{"compound": "HfZrO4", "space_group": "Cmmm", "system": "(100) surface, 10.2 Å film", "method": "CHGNet 0.3.0 (machine-learned potential)", "surface energy per unit area [J m⁻²]": 0.98}
{"compound": "Co4AlFe3", "space_group": "#229", "method": "PBE", "polycrystalline shear modulus in the Voigt-Reuss-Hill approximation [GPa]": 97.91, "VRH Young's modulus [GPa]": 249.7, "max. atomic spin moment ms [Bohr magnetons]": 2.804, "mixing energy relative to CoFe and CoAl in the Pm-3m structure [meV atom⁻¹]": 3.544}
{"compound": "beta-Ge3N4", "method": "HSE06@PBE", "computed band gap [eV]": 3.63}
{"compound": "stishovite (SiO2)", "system": "(110) face, film thickness 6.0 Å", "method": "LDA", "valence band maximum below the vacuum level [eV]": 8.43, "experiment": "SiO2 (amorphous): ionisation energy = 9.4 eV"}
{"compound": "In2Ga4AsSb5", "space_group": "Pm", "system": "neutral Ga vacancy (site 2 of 4), 24-atom cell", "method": "r2SCAN", "average nearest-neighbor outward relaxation at the defect site [angstrom]": -0.184, "maximum host-atom displacement [angstrom]": 0.308}
{"compound": "Mg2CaCl6", "space_group": "C2/m", "system": "sheet, 2 layers", "method": "optB88-vdW", "valence band maximum below the vacuum level [eV]": 8.31}
{"compound": "auricupride (AuCu3)", "system": "(111) face, film thickness 8.6 Å", "method": "SevenNet-0 (machine-learned potential)", "surface energy per unit area [J m⁻²]": 1.05}
{"compound": "Zn6As3BrCl2(10-10) surface", "space_group": "#157", "system": "film thickness 18.5 Å", "method": "r2SCAN", "computed direct band gap [eV]": 0.662}
{"compound": "NbSeTe", "space_group": "#164", "system": "antimony dopant on a selenium site (Sb_Se), 1 in every 8 substituted", "method": "PBE+D3(BJ)", "electronic density of states near the Fermi level (within about 0.4 eV) [states/eV per atom]": 0.704}
{"compound": "BiSb3Se2Te4", "space_group": "#8", "method": "PBE", "average volume per atom [Å³/atom]": 33.0}
{"compound": "CdZn4S4Se", "space_group": "#160", "method": "PBE", "orientationally averaged effective hole mass (harmonic average) [m₀]": 0.343}
{"compound": "CuAlAsI", "space_group": "#24", "method": "PBE", "E_f [eV/atom]": -0.20}